First-principles data

## cubic NbIr7 (space group #225), Ni_Ir defect (next to 12 Ir), 1 out of 28
r²SCAN results
substitution energy: 0.21 eV